{"compound": "KBaAs", "space_group": "F-43m", "method": "DFT-r2SCAN", "magnetic moment per atom [Bohr magnetons per atom]": 0.00}
{"compound": "Ti2CuCd", "space_group": "#123", "method": "DFT-r2SCAN", "remark": "the magnetic order is undecided", "magnetic moment per atom [Bohr magnetons per atom]": 0.00}
{"compound": "TiRe4RuN2", "space_group": "P-6m2", "method": "DFT-PBEsol", "magnetic moment per atom [Bohr magnetons per atom]": 0.00}
{"compound": "LiScO2", "space_group": "I41/amd", "method": "DFT-r2SCAN", "magnetic moment per atom [Bohr magnetons per atom]": 0.00}
{"compound": "NaSr2Pd2", "space_group": "#71", "method": "DFT-r2SCAN", "magnetic moment per atom [Bohr magnetons per atom]": 0.00}
{"compound": "YHfPt2", "space_group": "Pmmn", "method": "r²SCAN+rVV10", "magnetic moment per atom [Bohr magnetons per atom]": 0.00}
{"compound": "Dy5Pd2Bi", "space_group": "I4/mcm", "method": "DFT-r2SCAN", "remark": "4f moments left out", "magnetic moment per atom [Bohr magnetons per atom]": 0.00}
{"compound": "SrNbO2N", "space_group": "#46", "method": "r²SCAN+rVV10", "magnetic moment per atom [Bohr magnetons per atom]": 0.00}
{"compound": "NiPaTe", "space_group": "P4/nmm", "method": "DFT-r2SCAN", "remark": "the magnetic order is undecided", "magnetic moment per atom [Bohr magnetons per atom]": 0.00}
{"compound": "AgBe71", "space_group": "P-62m", "method": "DFT-PBEsol", "magnetic moment per atom [Bohr magnetons per atom]": 0.00}
{"compound": "ZnO", "method": "DFT-r2SCAN", "magnetic moment per atom [Bohr magnetons per atom]": 0.00, "measured": "ZnO (P63mc): saturation moment per atom 0.0045 μB (298 K, defect-induced magnetism, 480 nm thick film, maximum versus thickness; bulk is diamagnetic, SQUID magnetometry)"}
{"compound": "LiSi2N3", "space_group": "#36", "method": "DFT-r2SCAN", "magnetic moment per atom [Bohr magnetons per atom]": 0.00}
{"compound": "RbAgCl2", "space_group": "#166", "method": "r²SCAN+rVV10", "magnetic moment per atom [Bohr magnetons per atom]": 0.00}
{"compound": "Rb2B4N4S", "space_group": "#194", "method": "DFT-r2SCAN", "magnetic moment per atom [Bohr magnetons per atom]": 0.00}
{"compound": "BaLuInSe4", "space_group": "#62", "method": "r²SCAN+rVV10", "magnetic moment per atom [Bohr magnetons per atom]": 0.00}
{"compound": "MgV2O6", "space_group": "#12", "method": "PBE0", "magnetic moment per atom [Bohr magnetons per atom]": 0.00}